Computed values

compound & case & functional & remark & ¹⁷O quadrupolar coupling constant C_Q [MHz] & η$_Q$ \\
\hline
a-In–Ga–Zn–O with cation ratio In:Ga:Zn = 2:1:2 & O atom (bonded to 2 In and 1 Ga at 1.83 to 2.15 Å) (the lower in coupling of 2 such), quenched, defect-free, sample ID 7 & r²SCAN & such values missed their lab check; a learned potential made the glass & 4.27 & 0.63 \\
amorphous In-Ga oxide (In:Ga = 3:1) & O atom (bonded to 3 In at 2.07 to 2.19 Å), defect-free, quenched sample 8 & r²SCAN & such values missed their lab check; a learned potential made the glass & 4.82 & 0.76 \\